At the r²SCAN+rVV10 level, the reaction O-H* + WF6 → O-WF5* + HF (first ligand exchange) on bixbyite-structure In<sub>2</sub>O<sub>3</sub>(111) surface hydroxylated with 3.4 bridge-bonded OH per nm² (1.78 nm² cell) (remark: other bonds change too) shows a d(H–F) at the TS (bond formed) of 1.08 Å, a d(W–O) at the TS (bond formed) of 1.77 Å, a TS bond length of the O–H bond that is cleaved of 1.29 Å, a TS bond length of the W–F bond that is cleaved of 2.56 Å and a lower bound on the imaginary frequency of the transition state of 147 cm⁻¹.